Calculations on orthorhombic FeS2 (+0.8% uniaxial strain along [001]) with LDA yield a wavenumber of the lowest-lying optical phonon at the Brillouin zone centre (negative if imaginary) of 212.2 cm-1.

With PET-OMAD-S (machine-learned potential), we obtain for hexagonal Ba2Cu2PSb [P-6m2] a wavenumber of the lowest-lying optical phonon at the Brillouin zone centre (negative if imaginary) of 66.43 cm-1.

Calculations on ZrMo3N4 [C2/m] with PET-OMat-S (machine-learned potential) yield a wavenumber of the lowest-lying optical phonon at the Brillouin zone centre (negative if imaginary) of 55.69 cm-1.

With SevenNet-l3i5 (machine-learned potential), we obtain for trigonal InGaN2 [P3m1] (+2% biaxial strain in the (0001) plane, other dimensions held) a wavenumber of the lowest-lying optical phonon at the Brillouin zone centre (negative if imaginary) of 110.6 cm-1.

With PBE, we obtain for antifluorite Mg2Pb (+0.75% biaxial strain in the (001) plane) a wavenumber of the lowest-lying optical phonon at the Brillouin zone centre (negative if imaginary) of 161.4 cm-1.

Calculations on TaNbN2 [P-6m2] with PBEsol yield a wavenumber of the lowest-lying optical phonon at the Brillouin zone centre (negative if imaginary) of 149.6 cm-1.

Calculations on NbWSi [P-62m] with PET-OMat-S (machine-learned potential) yield a wavenumber of the lowest-lying optical phonon at the Brillouin zone centre (negative if imaginary) of 69.18 cm-1.

Calculations on rhombohedral YSc2Al2N5 [R-3m] with PBEsol yield a wavenumber of the lowest-lying optical phonon at the Brillouin zone centre (negative if imaginary) of 96.49 cm-1, a mean electronic dielectric constant ε∞ of 8.934 and a directionally averaged long-wavelength refractive index of 2.989.

With r2SCAN, we obtain for hexagonal AgIn [P-6m2] (+2.25% uniaxial strain along [11-20]) a wavenumber of the lowest-lying optical phonon at the Brillouin zone centre (negative if imaginary) of 67.25 cm-1.

With PET-OMAD-S+D3(BJ) (machine-learned potential), we obtain for AgInCl4 [C2/m] a wavenumber of the lowest-lying optical phonon at the Brillouin zone centre (negative if imaginary) of 37.12 cm-1.

With PBE, we obtain for a sheet of ZrS2 a wavenumber of the lowest-lying optical phonon at the Brillouin zone centre (negative if imaginary) of 144.7 cm-1.

With r2SCAN, we obtain for AlB2-type MoB2 (remark: doubtful: differences from other cells or methods may come from unequal k-meshes, smearings or other settings) a wavenumber of the lowest-lying optical phonon at the Brillouin zone centre (negative if imaginary) of 283.6 cm-1.